{"compound": "As5Ga3In3Sb", "space_group": "Cm", "method": "PBEsol", "mass per unit volume [g/cm^3]": 5.513, "mean nearest-neighbour (NN) spacing [Å]": 2.512, "length of lattice vector a [Å]": 7.279, "lattice parameter b [Å]": 12.62, "c-axis length [Å]": 7.298, "lattice parameter β (conventional cell) [°]": 109.4}
{"compound": "CSi3", "space_group": "P2/m", "method": "PBE", "mass per unit volume [g/cm^3]": 2.637, "mean nearest-neighbour (NN) spacing [Å]": 1.959, "length of lattice vector a [Å]": 5.841, "lattice parameter b [Å]": 3.408, "c-axis length [Å]": 6.092, "lattice parameter β (conventional cell) [°]": 91.73}